monoclinic HfO2 [P21/c], Co on Hf's site, charge -1, spin 2, about C1 symmetry, nucleus: Co with 5 O at 1.92 to 2.26 Å, part of the defect and with the most spin by PBEsol on HSE06 geometries → net spin within the atom's Voronoi cell 2.936 electrons
diamond cubic Si [Fd3̄m], (Pt_Si–Al_Si) defect complex, charge 0, spin 1/2, about C1 symmetry, nucleus: Si with 4 Si at 2.35 to 2.36 Å, 3.78 Å from the atom with the most spin by PBEsol on HSE06 geometries → net spin within the atom's Voronoi cell 0.025 electrons
sinoite (Si₂N₂O), point defect V_N, charge 0, spin 1/2, about C1 symmetry, nucleus: Si with 1 O at 1.62 Å and 2 N at 1.72 to 1.74 Å, with the most spin by DFT-HSE06 (remark: a lower, rearranged state exists; the state is in doubt) → net spin within the atom's Voronoi cell 0.399 electrons, s-orbital spin population in the atom's PAW sphere 0.073 electrons, atomic p spin population ρ_p (PAW sphere) 0.127 electrons, N_d↑ − N_d↓ in the atom's PAW sphere 0.014 electrons
β-Si₃N₄, point defect Cr_Si, charge -2, spin 2, about Cs symmetry, nucleus: Cr with 4 N at 1.94 to 2.00 Å, part of the defect and with the most spin by DFT-HSE06 → net spin within the atom's Voronoi cell 3.498 electrons, s-orbital spin population in the atom's PAW sphere 0.029 electrons, atomic p spin population ρ_p (PAW sphere) 0.067 electrons, N_d↑ − N_d↓ in the atom's PAW sphere 3.337 electrons
4H-SiC, point defect Cr_Si, 4H polytype, charge 0, spin 1, on the quasi-cubic site of Si, about C3v symmetry, nucleus: Si with 4 C at 1.88 to 1.89 Å, 3.07 Å from the atom with the most spin, mean of 9 alike by DFT-HSE06 → net spin within the atom's Voronoi cell 0.008 electrons, s-orbital spin population in the atom's PAW sphere 0.003 electrons, atomic p spin population ρ_p (PAW sphere) 0.005 electrons, N_d↑ − N_d↓ in the atom's PAW sphere -0.001 electrons
zinc-blende GaAs [F-43m], interstitial C, charge +1, spin 1/2, about C2v symmetry, nucleus: Ga with 4 As at 2.44 to 2.45 Å, 6.21 Å from the atom with the most spin, mean of 2 alike by DD-PBE0 on HSE06 geometries → net spin within the atom's Voronoi cell 0.002 electrons
zinc blende SiGe [F4̄3m], point defect Feᵢ, an ordered alloy, charge +1, spin 3/2, about C3v symmetry, nucleus: Si with 4 Ge at 2.38 to 2.44 Å and 1 Fe at 2.50 Å, 2.5 Å from the atom with the most spin by r2SCAN on HSE06 geometries → net spin within the atom's Voronoi cell 0.013 electrons
quartz (SiO₂) [P3₂21], (P_Si–C_O) defect complex, charge +1, spin 1, about C1 symmetry, nucleus: P with 3 O at 1.53 Å and 1 C at 1.71 Å, part of the defect, 1.71 Å from the atom with the most spin by PBEsol on HSE06 geometries → net spin within the atom's Voronoi cell 0.068 electrons